DFT results

Calculations on the reaction PH2(tBu) → PH(tBu)* + H* (PH2(tBu) = (tert-butyl)phosphine) on bare (100)-oriented Ge surface reconstructed into a p(2×2) pattern of tilted dimers (cell footprint 1.28 nm²) with r2SCAN+rVV10 yield a dTS(P–Ge) of the bond formed in the reaction of 2.34 Å, a dTS(H–Ge) of the bond formed in the reaction of 1.93 Å, a P–H separation at the saddle point for the bond that breaks of 1.66 Å, a lower limit on the imaginary-mode wavenumber at the TS of 773 cm⁻¹ and a zero-point correction to the TS energy referenced to the separated reactants of -0.06 eV.
With transition-state theory on HSE06-D3(BJ)//r2SCAN+rVV10, we obtain for (cyclopentadienyl)tris(dimethylamido)hafnium adsorbed on a full inhibitor layer of 1,2,4-triazole (bound by triazole + OH* → C2H2N3* + H2O; 4.2 per nm²), less one molecule per cell, on amorphous HfO₂ film surface with an areal OH density of 6.7/nm² (cell footprint 1.19 nm²) (remark: not checked against measurements; one patch of a glass that a learned potential made; with estimated vibrations) an Arrhenius activation energy Ea,des for desorption of the intact molecule, T = 250 °C of 1.02 eV, a log10 of the rate constant for non-dissociative desorption in s⁻¹ at 150 °C of 7.0, a log10 of the rate constant for non-dissociative desorption in s⁻¹ at 250 °C of 9.3 and a log10 of the rate constant for non-dissociative desorption in s⁻¹ at 350 °C of 10.9.
Calculations on tricarbonyl(trimethylenemethane)ruthenium adsorbed on a full inhibitor layer of aniline (bound by aniline → C6H6N* + ½ H2; 3.0 per nm²) on bare Rh(111) (0.99 nm² cell, gas at 10 Pa) with transition-state theory on rev-vdW-DF2//r2SCAN+rVV10 (remark: not checked against measurements; its electronic state is in doubt; r2SCAN+rVV10's magnetism here may be an artefact; with estimated vibrations) yield a log10(θ) at adsorption-desorption equilibrium for the intact molecule, 250 °C, reactions ignored of -8.2.
Calculations on the reaction HfCp2Me2 → C12H15Hf* + H* (by C-H scission; HfCp2Me2 = bis(cyclopentadienyl)dimethylhafnium) on clean (111) surface of copper (0.88 nm² surface unit cell, gas-phase pressure of 10 Pa) with transition-state theory on r2SCAN+rVV10 (remark: this method missed its lab check on sticking probabilities) yield an Arrhenius activation energy at 250 °C, relative to the adsorbed state of 1.02 eV, a log10 of the frequency factor for reaction of the adsorbed molecule in s⁻¹ at 250 °C of 12.9, a base-10 logarithm of the unimolecular rate constant from the adsorbed state in s⁻¹ at 250 °C of 3.1, a log10 of the rate constant of the reverse reaction in s⁻¹ at 250 °C of 3.2 and a log10 γ (γ = reaction probability per collision) at 250 °C of -6.0.
With ωB97M-V//r2SCAN+rVV10, we obtain for the reaction [C2H6N]* + Ru(tmm)(CO)3 → [C2H6N]Ru(tmm)(CO)2* + CO (Ru(tmm)(CO)3 = tricarbonyl(trimethylenemethane)ruthenium) at a full inhibitor layer of (dimethylamino)trimethylsilane (bound by SiMe3(NMe2) → SiC3H9* + C2H6N*; 0.7 per nm²) on dried non-crystalline SiO₂ featuring exposed, strained Si sites and free OH groups at an areal density of 1.4 nm⁻² (cell footprint 1.45 nm²) (remark: not checked against measurements; one patch of a glass that a learned potential made; the slab has a lower form) a ΔE, separated reactants → adsorbed products of 0.81 eV and a reaction energy between isolated reactants and isolated products of 1.01 eV.
With transition-state theory on rev-vdW-DF2//r2SCAN+rVV10, we obtain for the reaction hexyne → C6H9* + H* (by C-H scission, with the H going to the surface's N; hexyne = 3-hexyne) on bare cubic TaN(100), distorted (1.54 nm² surface unit cell, gas-phase pressure of 10 Pa) (remark: this method missed its lab check on sticking probabilities; a structure isn't fully relaxed; its electronic state is in doubt; the ideal slab's distortion is peculiar to this cell; with estimated vibrations) a base-10 logarithm of the unimolecular rate constant from the adsorbed state in s⁻¹ at 250 °C of -0.6.
Calculations on the reaction [C6H13S]* + MoO2Cl2 → Cl* + [C6H13S]MoO2Cl* at a full inhibitor layer of hexanethiol (bound by HexSH → C6H13S* + ½ H2; 5.9 per nm²), less one molecule per cell, on clean (110) surface of molybdenum (cell footprint 1.54 nm²) with optB88-vdW//r2SCAN+rVV10 (remark: not checked against measurements; other bonds change too; the reference layer relaxed to a lower form) yield a ΔE, separated reactants → adsorbed products of -3.23 eV and a reaction energy between isolated reactants and isolated products of 1.85 eV.
With transition-state theory on optB88-vdW//r2SCAN+rVV10, we obtain for RuO4 adsorbed on a full inhibitor layer of 1-octanethiol (bound by OctSH → C8H17S* + ½ H2; 5.7 per nm²) on clean (0001) surface of ruthenium (cell footprint 1.57 nm²) (remark: not checked against measurements; it binds more strongly between the inhibitors; the adsorbed precursor is ionized, so this holds only at about one per cell; with estimated vibrations) an Arrhenius activation energy Ea,des for desorption of the intact molecule, T = 250 °C of 0.67 eV, a log10 of the rate constant for non-dissociative desorption in s⁻¹ at 150 °C of 7.4, a log10 of the rate constant for non-dissociative desorption in s⁻¹ at 250 °C of 9.0 and a log10 of the rate constant for non-dissociative desorption in s⁻¹ at 350 °C of 10.0.
Calculations on tetrakis(dimethylamido)hafnium adsorbed on a full inhibitor layer of 1-octanethiol (bound by OctSH → C8H17S* + ½ H2; 6.1 per nm²) on clean (110) surface of tungsten (cell footprint 1.48 nm²) with r2SCAN+rVV10 (remark: not checked against measurements) yield an adsorption energy for molecular (undissociated) adsorption, negative if favorable of -0.51 eV.
Calculations on the reaction MoO2Br* + H2 → MoHOBr(OH)* on amorphous Ta2O5 with 4.7 OH per nm², carrying the product of O-H* + MoO2Br2 → O-MoO2Br* + HBr (1.27 nm² cell, gas at 10 Pa) with transition-state theory on r2SCAN+rVV10 (remark: not checked against measurements; one patch of a glass that a learned potential made; the precursor's own reaction is doubtful; the product can fall back, so it assumes a further step that takes 1 s; the reference surface relaxed to a lower form; the slab has a lower form; with estimated vibrations) yield a log10 of the net turnover frequency in s⁻¹ at 150 °C, neglecting competing reactions of -18.2, a log10 of the net turnover frequency in s⁻¹ at 250 °C, neglecting competing reactions of -17.0, a log10 of the net turnover frequency in s⁻¹ at 350 °C, neglecting competing reactions of -16.1 and a log10 of the net turnover frequency in s⁻¹ at 450 °C, neglecting competing reactions of -15.5.
With transition-state theory on ωB97M-V//r2SCAN+rVV10, we obtain for TiCl4 adsorbed on a full inhibitor layer of (dimethylamino)trimethylsilane (bound by SiMe3(NMe2) + H* → SiC3H9* + C2H7N; 3.4 per nm²), less one molecule per cell, on amorphous TiO₂ film surface with an areal OH density of 4.1/nm² (cell footprint 1.46 nm²) (remark: not checked against measurements; it binds more strongly between the inhibitors; one patch of a glass that a learned potential made; rates may be too high at low temperature; with estimated vibrations) an Arrhenius activation energy Ea,des for desorption of the intact molecule, T = 250 °C of 1.18 eV, a log10 of the rate constant for non-dissociative desorption in s⁻¹ at 150 °C of 4.0, a log10 of the rate constant for non-dissociative desorption in s⁻¹ at 250 °C of 6.7 and a log10 of the rate constant for non-dissociative desorption in s⁻¹ at 350 °C of 8.5.
Calculations on H2 adsorbed on hydroxylated monoclinic ZrO2(-111), with 4.5 bridging OH per nm², carrying the product of Mo(PhEt)2 → Mo(PhEt)* + PhEt (cell footprint 1.33 nm²) with transition-state theory on ωB97M-V//r2SCAN+rVV10 (remark: not checked against measurements; the precursor's own reaction is doubtful) yield an Arrhenius activation energy Ea,des for desorption of the intact molecule, T = 250 °C of 0.10 eV, a log10 of the rate constant for non-dissociative desorption in s⁻¹ at 150 °C of 12.6, a log10 of the rate constant for non-dissociative desorption in s⁻¹ at 250 °C of 12.9, a log10 of the rate constant for non-dissociative desorption in s⁻¹ at 350 °C of 13.0 and a log10 of the rate constant for non-dissociative desorption in s⁻¹ at 450 °C of 13.1.
With r2SCAN+rVV10, we obtain for H2O adsorbed on a full inhibitor layer of 3-hexyne (bound by hexyne + H* → C6H11*; 2.7 per nm²) on a-WO₃ with 4.1 OH/nm² (W native oxide model) (cell footprint 1.46 nm²) (remark: this method missed its lab check on layers' densities and losses; one patch of a glass that a learned potential made) an adsorption energy for molecular (undissociated) adsorption, negative if favorable of -0.46 eV.
Calculations on the reaction [C6H6N]* + Ru(EtCp)2 → EtCp* + [C6H6N]Ru(EtCp) (Ru(EtCp)2 = bis(ethylcyclopentadienyl)ruthenium) at a full inhibitor layer of aniline (bound by aniline + OH* → C6H6N* + H2O; 3.3 per nm²), less one molecule per cell, on hydroxylated hexagonal La2O3(0001), with 10.0 OH per nm² (1.20 nm² cell) with ωB97M-V//r2SCAN+rVV10 (remark: not checked against measurements; from a constrained structure, not a true saddle; the constraint may raise the top; the slab has a lower form; the surface has many forms, and lower ones may exist; the true top may be higher) yield a saddle-point energy relative to the isolated reactants of 3.32 eV and an ETS − EIS, with the adsorbed state as initial state (IS) of 4.46 eV.
With r2SCAN+rVV10, we obtain for tricarbonyl(trimethylenemethane)ruthenium adsorbed on a full inhibitor layer of trimethoxy(propyl)silane (bound by Si(nPr)(OMe)3 → SiC6H15O3* + ½ H2; 1.4 per nm²) on clean (0001) surface of cobalt (cell footprint 1.47 nm²) (remark: not checked against measurements; it binds more strongly between the inhibitors) an adsorption energy for molecular (undissociated) adsorption, negative if favorable of -0.54 eV.
Calculations on H2O adsorbed on a full inhibitor layer of trimethoxy(propyl)silane (bound by Si(nPr)(OMe)3 + H* → SiC5H13O2* + CH4O; 1.8 per nm²) on TiN(111), with a full layer of O in the places of the next N, and H on one O in three (1.62 nm² cell) with RPBE//r2SCAN+rVV10 (remark: r2SCAN+rVV10 missed its lab check on layers' densities and losses) yield an adsorption energy for molecular (undissociated) adsorption, negative if favorable of -0.26 eV.
Calculations on the reaction hexyne → C6H9* + H* (by C-H scission; hexyne = 3-hexyne) on amorphous-like RuO₂ layer on Ru(0001) with 3.8 surface OH per nm² (modelling Ru's native oxide) (cell footprint 1.57 nm²) with rev-vdW-DF2//r2SCAN+rVV10 (remark: not checked against measurements; its electronic state is in doubt; one patch of a glass that a learned potential made) yield a ΔE, separated reactants → adsorbed products of -0.59 eV.
Calculations on the reaction Co(C5H5)* + H2 → CoH(C5H5)* + H* (with that H on an atom that held the fragment) on amorphous Al2O3 with 7.2 OH per nm², carrying the product of O-H* + CoCp2 → O-Co(C5H5)* + CpH (1.11 nm² cell, gas at 10 Pa) with transition-state theory on HSE06-D3(BJ)//r2SCAN+rVV10 (remark: not checked against measurements; includes a rearrangement of the surface; its electronic state is in doubt; one patch of a glass that a learned potential made; the precursor's own reaction is doubtful; the product can fall back, so it assumes a further step that takes 1 s; the product is barely a minimum; the reference surface isn't in its lowest form; the slab has a lower form; with estimated vibrations) yield a log10 of the net turnover frequency in s⁻¹ at 150 °C, neglecting competing reactions of -16.4, a log10 of the net turnover frequency in s⁻¹ at 250 °C, neglecting competing reactions of -15.6, a log10 of the net turnover frequency in s⁻¹ at 350 °C, neglecting competing reactions of -15.1 and a log10 of the net turnover frequency in s⁻¹ at 450 °C, neglecting competing reactions of -14.7.
Calculations on the reaction C2H2N3* + H2O → triazole + OH* at a full inhibitor layer of 1,2,4-triazole (bound by triazole + NH2* → C2H2N3* + NH3; 3.4 per nm²) on amorphous Si3N4 with 4.3 NH2 and 4.3 NH per nm² (1.16 nm² cell, gas at 10 Pa) with transition-state theory on HSE06-D3(BJ)//r2SCAN+rVV10 (remark: r2SCAN+rVV10 missed its lab check on layers' densities and losses; its edge-sharing tetrahedra may be unusually reactive; one patch of a glass that a learned potential made; the slab has a lower form) yield an Ea for desorption of the gaseous product (Arrhenius, 250 °C) of 0.98 eV and a 250 °C desorption rate constant of the gaseous product, as log10(k/s⁻¹) of 7.3.
With r2SCAN+rVV10, we obtain for the reaction Ru(acac)(CO)2* + H2 → RuH(CO)2* + Hacac on Cu2O(100) with 5.6 bridging OH per nm² (a model of copper's native oxide), carrying the product of O-H* + Ru(acac)2(CO)2 → O-Ru(acac)(CO)2* + Hacac (cell footprint 1.43 nm²) (remark: the precursor's own reaction is doubtful; the reference surface relaxed to a lower form; the surface rearranged as it relaxed) a zero-point correction to the TS energy referenced to the separated reactants of 0.09 eV.